Calculated properties

1. OH-terminated α-cristobalite SiO2(101) with 4.9 single Si-OH groups per nm², loss peak (mostly the O-H stretch of OH bonded to Si) in the infrared difference spectrum (after less before, reacting groups only, field normal to the surface, 20 cm-1 line width) of the step O-SiMe3* + [AlMe2(OiPr)]2 → O-Al2Me3(OiPr)2* + SiMe4 (earlier: SiMe3(NMe2) binds at O-H and loses NMe2 as HNMe2), cell area 1.6 nm²: r2SCAN+rVV10 (remark: not checked against measurements; the product may have lower forms) infrared intensity lost (per cell, as that of one line of the same height) 36 km/mol